First-principles data

Formula & Space group & Functional & Remark & Formation energy per atom [eV atom⁻¹] \\
\hline
hexagonal Sc$_{3}$NiPtCu$_{3}$ intermetallic & P-62c, hexagonal & PET-OMat-S (machine-learned potential) & - & -0.48 \\
Ag2Cu2In & R-3m & LDA & doubtful: it includes the strain energy of another functional's geometry & 0.21 \\